First-principles data

amorphous InGaZnO4 cooled from the melt at 270 K/ps, O atom (neighbours Ga at 1.88 Å (which has 4 O), In at 2.08 Å (5 O), Zn at 2.28 Å (5 O), In at 2.36 Å (6 O)), defect-free, melt-quenched sample 7, broadened by 1 eV, energy scale aligned to the experimental peak of ZnO | LAK with a full core hole on r2SCAN geometries (remark: such values missed their lab check; a learned potential made the glass) | onset energy of the oxygen K-edge NEXAFS spectrum at the 0.25 Mb level: 531.61 eV | center of gravity of the O K-edge absorption from 528 to 548 eV: 538.39 eV | oxygen K-edge absorption peak energy (1st of 3 peaks): 533.9 eV | energy of the 2nd of 3 maxima in the oxygen K-edge X-ray absorption spectrum: 537.0 eV | O K-edge absorption peak energy (3rd of 3 peaks): 540.0 eV
beta-Si3N4 (0001) (clean surface), F atom (bonded to C, and to Si of the surface) of intact adsorbed hexafluorobutadiene, adsorption density 0.67 nm⁻² | r2SCAN on r2SCAN+rVV10 geometries (remark: the surface is metastable, as it has a lower form; at best metastable, as a reacted form is lower; less sure, as electrons probably drifted into a level that the hole pulls down) | QTAIM charge of F in the presence of the core hole, including the hole's charge: -0.03 e | ΔN_Bader of the adsorbate (core-hole state minus ground state, overestimates charge transfer): 0.27
amorphous indium gallium oxide with an atomic In:Ga ratio of 1:1, Ga atom (neighbours O at 1.88, 1.93, 1.95, 1.98 and 2.06 Å; nearest metal Ga at 2.93 Å), melt-quench model no. 8, without defects | DFT (r2SCAN) (remark: not checked against measurements; a learned potential made the glass) | initial-state Ga 1s core-level shift (CLS) from the mean Ga binding energy in the defect-free film: -0.37 eV
amorphous gallium zinc oxide with an atomic Ga:Zn ratio of 1:5, O atom (bonded to 1 Ga and 3 Zn; 3.72 Å from the defect) at interstitial H (charge -1; as a hydroxyl; nearest metals Zn at 2.5 Å, Zn at 2.5 Å, Zn at 3.3 Å, Zn at 3.4 Å and Zn at 3.6 Å) | DFT (r2SCAN) (remark: such values missed their lab check; a learned potential made the glass; it may ionize in a larger cell; metals trap two of the electrons, and in HSE06 such forms are almost never as stable as charge +1) | ¹⁷O C_Q: 2.17 MHz | electric field gradient asymmetry parameter: 0.88
cubic HfC [Fm-3m], under (001)[110] shear, all other stress components relaxed | DFT (r2SCAN) | strain along the plane normal under 21% shear: 1.6 % | strain along the plane normal under 24.5% shear: 2.5 % | strain along the plane normal under 28% shear: 3.6 % | strain along the plane normal under 31.5% shear: 4.8 %
(-111)-oriented monoclinic HfO2 with a bare surface, band of the rock of CH3 bonded to Si (mixed with the antisymmetric Si-C stretch of CH3 bonded to Si; the 3rd highest in wavenumber of 3 such; one mode per cell) at the reacting site after the step SiMe2(NMe2)2 → SiMe2(NMe2)* + NMe2*, supercell cross-section 1.3 nm² | DFT-PBEsol (remark: not checked against measurements; the product may have lower forms) | infrared intensity I⊥ (per cell, field perpendicular to the surface plane): 0.0 km/mol
O vacancy near the amorphous ZrO2/amorphous Al2O3 interface, site with 2 Al and 1 Zr neighbors in amorphous Al2O3, 0.1 Å away from interface 1 | TASK (remark: one site in one model; a metastable level in HSE06; includes a wider rearrangement of the stack; not converged with the cell's size; a lower structure may be missing; the same calculation in HSE06 missed its lab check) | (+2/+1) charge transition level above the VBM of amorphous ZrO2: 4.40 eV
bare Cu(111) slab, surface Cu atom (bonded to 9 Cu, and to C of the adsorbate; 0.1 Å above the adsorbate-free surface's top heavy atom; one of 3 alike) beside the adsorbed product of the step CoCp(CO)2 → Co(C5H5)(CO)* + CO*, adsorption density 1.14 nm⁻² | PBEsol ΔSCF on r2SCAN+rVV10 geometries (remark: its lab check passed, but had no case like this; not fully relaxed in its magnetic state; the product may have lower forms) | EB(Cu 2p3/2) (EF = 0, calibrated to one experimental line): 933.03 eV | Cu 2p3/2 relative binding energy (substrate line set to zero): 0.21 eV
bixbyite In2O3, Ca dopant on an In site, In site in a shell of 6 O, mean radius 2.18 Å, charge states 0 and -1 with net moments of 1 μB and 0 μB respectively | hybrid DFT (HSE06) (remark: the same atoms are lower as another defect; such values missed their lab check) | ħω_eff, charge state q = 0, along the 0/-1 configuration coordinate: 23 meV | reorganisation energy λ for q = -1, starting at the q = 0 equilibrium geometry: 1.22 eV | dimensionless Huang–Rhys coupling constant S for the defect relaxing in charge state -1 from its charge 0 geometry: 34 | ħω_eff, charge state q = -1, along the 0/-1 configuration coordinate: 32 meV | free-to-bound emission linewidth at 0 K (electron capture in charge state 0): 0.51 eV
amorphous InGaZnO_x (In/Ga/Zn molar ratio 2/1/3), O atom (bonded to 2 In and 2 Zn; 3.87 Å from the defect) at interstitial H (charge -1; as H on metal; nearest metals In at 1.9 Å, In at 2.5 Å, In at 2.5 Å, Zn at 2.5 Å and Ga at 2.7 Å) | HSE06 on r2SCAN geometries (remark: such values missed their lab check; a learned potential made the glass; usually not the lowest form at this charge) | ¹⁷O C_Q: -3.17 MHz
the gas-phase reaction Ru(cymene) + C6H5OH → RuH(OC6H5)(cymene), second reactant: a molecular model of a phenolic hydroxyl; surface modeled: an oxidised carbon mask, or a resist; cymene: p-cymene | transition-state theory with Eckart tunneling on PW6B95-D3(BJ)//ωB97X-D3(BJ) (ωB97X-V for some structures) (remark: not checked against measurements; another of the model's groups binds in the highest saddle, which may lie too low; needs a change of spin, so may be far slower; another path, which needs no crossing of spins, may set the rate; overstated, as the saddle lies below the reactants) | base-10 logarithm of the bimolecular rate constant in cm³ molecule⁻¹ s⁻¹ for the singlet path at 100 °C in the high-pressure limit: -9.6 | base-10 logarithm of the bimolecular rate constant in cm³ molecule⁻¹ s⁻¹ for the singlet path at 200 °C in the high-pressure limit: -10.7 | base-10 logarithm of the bimolecular rate constant in cm³ molecule⁻¹ s⁻¹ for the singlet path at 300 °C in the high-pressure limit: -11.8 | base-10 logarithm of the bimolecular rate constant in cm³ molecule⁻¹ s⁻¹ for the singlet path at 400 °C in the high-pressure limit: -12.5
4H-SiC, complex of a Sc dopant on a Si site and a Mg dopant on a Si site, 4H polytype, charge 0, spin 3/2, on the hexagonal site of Si and the quasi-cubic site of Si, about Cs symmetry, nucleus: Si with 4 C at 1.82 to 1.88 Å, 3.95 Å from the atom with the most spin, mean of 2 alike | PBEsol on HSE06 geometries (remark: the ground state is unsure; the isotropic part lacks core polarization) | isotropic HFCC of ²⁹Si: 5.50 MHz | anisotropic part b of the silicon-29 hyperfine interaction (where A∥ = a + 2b): -0.49 MHz